Simulation summary

Sr3Ni2O5 (No. 71) / MACE-MPA-0 (machine-learned potential) (remark: without LO-TO splitting) / highest-frequency Γ mode without LO–TO splitting 394 cm^-1
Ir6Al5Si (Cmmm) / DFT (r2SCAN) (remark: without LO-TO splitting) / highest-frequency Γ mode without LO–TO splitting 397 cm^-1
Hf2AlO (No. 194) / MACE-MPA-0 (machine-learned potential) (remark: without LO-TO splitting) / highest-frequency Γ mode without LO–TO splitting 325 cm^-1
TaMo6 (No. 166) / EAM (force field) (remark: without LO-TO splitting) / highest-frequency Γ mode without LO–TO splitting 248 cm^-1
VWMoMn (No. 131) / MACE-MPA-0 (machine-learned potential) (remark: without LO-TO splitting) / highest-frequency Γ mode without LO–TO splitting 275 cm^-1
C3H9In (No. 86) / r2SCAN+D3(BJ) (remark: without LO-TO splitting) / highest-frequency Γ mode without LO–TO splitting 3156 cm^-1
FrRb2NbTe4 (No. 121) / PET-MAD-S 1.6 (machine-learned potential) (remark: without LO-TO splitting) / highest-frequency Γ mode without LO–TO splitting 251 cm^-1
antiperovskite La3InN (Pm-3m), +4.5% biaxial strain in the (001) plane / DFT-PBEsol (remark: without LO-TO splitting) / highest-frequency Γ mode without LO–TO splitting 347 cm^-1
Sb4Se3 (No. 166) / r2SCAN+D3(BJ) (remark: without LO-TO splitting) / highest-frequency Γ mode without LO–TO splitting 202 cm^-1
CaMg6La (No. 187) / MACE-MPA-0 (machine-learned potential) (remark: without LO-TO splitting) / highest-frequency Γ mode without LO–TO splitting 213 cm^-1
Mn5Ta (No. 189) / SevenNet-0 (machine-learned potential) (remark: without LO-TO splitting) / highest-frequency Γ mode without LO–TO splitting 317 cm^-1
C2H3P (No. 36) / PET-OMat-S+D3(BJ) (machine-learned potential) (remark: doubtful: it relaxed to a cell whose proportions differ from the given one's by over 8%; without LO-TO splitting) / highest-frequency Γ mode without LO–TO splitting 2977 cm^-1
NaPbCoH6 (No. 216) / DFT-PBEsol (remark: without LO-TO splitting) / highest-frequency Γ mode without LO–TO splitting 1810 cm^-1
Pb2HgZnS4 (R3m) / MACE-MPA-0 (machine-learned potential) (remark: without LO-TO splitting) / highest-frequency Γ mode without LO–TO splitting 275 cm^-1
tetragonal CHN / rVV10 (remark: without LO-TO splitting) / highest-frequency Γ mode without LO–TO splitting 3106 cm^-1
Ac2SiCl2 (No. 164) / SevenNet-0+D3(BJ) (machine-learned potential) (remark: without LO-TO splitting) / highest-frequency Γ mode without LO–TO splitting 250 cm^-1